Simulation summary

* O vacancy with added 2 H near the interface of amorphous Al2O3 on ZnO(11-20), distance from interface 1 into the amorphous Al2O3: 0.5 Å: TASK (remark: one site in one model; shallow levels aren't counted; the passivant doesn't stay bonded at the defect) stable charge with the Fermi level at the VBM of ZnO 4 e, stable charge with the Fermi level at the CBM of ZnO 2 e